{"compound": "NbSO", "space_group": "Pm", "method": "r²SCAN+D3(BJ)", "V/N [Å3/atom]": 16.7}
{"compound": "TiNbZn2", "space_group": "P4/mmm", "system": "+1% uniaxial strain along [100]", "method": "OFR2", "DOS near E_F (about ±0.2 eV) [states/eV per atom]": 0.649, "mean Fermi speed [10⁵ m/s]": 3.954, "energy relative to the unstrained structure [meV atom⁻¹]": 0.749, "uniaxial normal stress (compression negative) [GPa]": 1.288}
{"compound": "Al₄Cu₂Ir", "space_group": "Cmmm", "method": "vdW-DF3-opt1", "V/N [Å3/atom]": 14.3}
{"compound": "Ga₂ZnRu₃", "space_group": "P4/mmm", "method": "PET-OMat-S (machine-learned potential)", "elastic stiffness constant C44 [GPa]": 106.1, "polycrystalline Poisson's ratio ν (Hill average)": 0.321, "longitudinal acoustic velocity (polycrystalline average) [km s⁻¹]": 5.353, "polycrystalline transverse sound velocity [km s⁻¹]": 2.747, "Θ_D (elastic) [K]": 380.9}